Calculations on NbMo3N4 [P2/m] (-1.5% uniaxial strain along [001]) with r²SCAN yield a density of states within about 0.2 eV of the Fermi level of 0.459 states/eV per atom, an energy relative to the unstrained cell of 5.075 meV/atom and a uniaxial stress, positive in tension of -10.64 GPa.
Calculations on Ca<sub>3</sub>PbF<sub>8</sub> [Pm-3m] with PBE (remark: without LO-TO splitting) yield a top optical phonon of 378 cm⁻¹.
Calculations on WNb<sub>2</sub> [Fmmm] with PET-OMat-S (machine-learned potential) yield a volume of 17.5 Å³ per atom.
With PW91, we obtain for Mg3CdHg2Te6 [Pm] a mean electron mass of 0.06 electron masses.
Calculations on TiWZn<sub>6</sub> [P4/mmm] ((001) biaxial strain, ε<sub>∥</sub> = +3%, ε<sub>⊥</sub> = 0) with PBE yield a density of states within about 0.2 eV of the Fermi level of 0.381 states/eV per atom.
Calculations on TaMoN<sub>2</sub> [P-6m2] with PBE yield a density of 11.98 g/cm³, a mean distance to the nearest neighbour of 2.211 Å, a lattice constant a of 2.917 Å, a lattice constant c of 5.734 Å and a mean distance from the Mo site to its 6 nearest neighbours of 2.211 Å.
Calculations on h-boron nitride (starting from the P63/mmc structure) with vdW-DF-cx (remark: doubtful: it includes the strain energy of another functional's geometry) yield an energy of formation of -1.34 eV per atom. In the lab, it shows a formation enthalpy of -254.4 kJ/mol (hexagonal, 298 K).
With PBE, we obtain for NaLiCu<sub>2</sub>Se<sub>2</sub> [Immm] ((001) biaxial strain, ε<sub>∥</sub> = +2%, ε<sub>⊥</sub> = 0) a theoretical band gap of 0.92 eV.
Calculations on CdSnSe2 [P-6m2] with LDA yield a density of states within about 0.2 eV of the Fermi level of 0.172 states/eV per atom.
With PBEsol, we obtain for AlScFe2O6 [R3] (remark: doubtful) a hole mass (harmonic mean over directions) of 2.448 m_e.
With r²SCAN, we obtain for Rb<sub>2</sub>PbSnF<sub>6</sub> [P4/mmm] a mean electron mass of 0.45 electron masses.
Calculations on PbSnAs<sub>2</sub> [R3m] with PBE+D3(BJ) yield a lattice constant a of 4.177 Å, a lattice constant c of 26.80 Å, a density of 5.852 g/cm³, a mean distance to the nearest neighbour of 2.668 Å, a shortest distance from Pb to its first shell of neighbours of 2.790 Å and a longest distance from Pb to its first shell of neighbours of 2.790 Å.
Calculations on cotunnite-type calcium hydride with PET-OMat-S (machine-learned potential) yield an energy of formation of -0.58 eV per atom. In the lab, it shows a formation enthalpy of -181.5 kJ/mol (orthorhombic).
With PBE, we obtain for GeSiO<sub>4</sub> [Cmmm] a bulk modulus of 237 GPa.
With PBEsol, we obtain for t-hafnia ((001)-plane biaxial strain: -2.4%) (remark: doubtful) an energy relative to the unstrained cell of 25.43 meV/atom.
Calculations on HfMoNi [Imma] ((001) biaxial strain, ε<sub>∥</sub> = -1.5%, ε<sub>⊥</sub> = 0) with PBEsol yield a mean distance to the nearest neighbour of 2.596 Å, a shortest distance from Mo to its first shell of neighbours of 2.432 Å and a longest distance from Mo to its first shell of neighbours of 2.552 Å.
Calculations on Ba<sub>2</sub>MnCrO<sub>6</sub> [P4/mmm] with PBE (remark: not the ground state) yield a volume of 12.3 Å³ per atom.
With HSEsol, we obtain for Sr2CuWO6 [Fm-3m] a net moment of 0.10 μB per atom.
Calculations on Ba<sub>2</sub>ZrPbO<sub>6</sub> [Fm-3m] with PBEsol yield a mean electron mass of 0.36 electron masses.
Calculations on wurtzite indium(III) antimonide (input geometry: Cmc2_1, No. 36) with SevenNet-0 (machine-learned potential) yield an energy relative to the rocksalt structure of -104.0 meV/atom.
Calculations on Pb<sub>2</sub>TiSnO<sub>6</sub> [R3m] with PBE yield a hole mass (harmonic mean over directions) of 0.856 m_e.
With RPBE, we obtain for Cd4SeTe3 [P3m1] a volume of 36.7 Å³ per atom.
With r²SCAN, we obtain for VSiC<sub>2</sub> [P6<sub>3</sub>mc] a theoretical band gap of 0.00 eV.
With PBE, we obtain for Mn<sub>3</sub>FeSi<sub>4</sub> [R3] an energy of formation of -0.48 eV per atom.